First-principles data

r2SCAN gives interstitial H next to interstitial N in 4H-SiC (space group P63mc) (4H polytype, charge +1, Cs symmetry, local vibrational mode: the highest of 5, mainly a stretch of C-H) a fraction of the mode's kinetic energy localized on the defect's H atom of 0.93, a mode KE fraction on one C (1.09 Å from defect H) of 0.07 and a tilt of the defect H atom's oscillation direction away from the c-axis of 42 °.